Simulation summary

formula, symmetry, system, theory, result
Ca3IrZn2, Pnma, (101) surface, RPBE, H adsorption energy (RPBE) -0.44 eV; O adsorption energy (RPBE) -2.20 eV; hydrogen adsorption energy minus oxygen adsorption energy calculated with the RPBE functional 1.76 eV
Ta₃HfC₂(0001) surface, No. 164, -, RPBE, H adsorption energy (RPBE) -1.209 eV
AlPtTi(11-20) surface, No. 194, slab: large, RPBE, H adsorption energy (RPBE) -0.616 eV
Hf₄MgN₅(001) surface, No. 87, -, RPBE, H adsorption energy (RPBE) -0.33 eV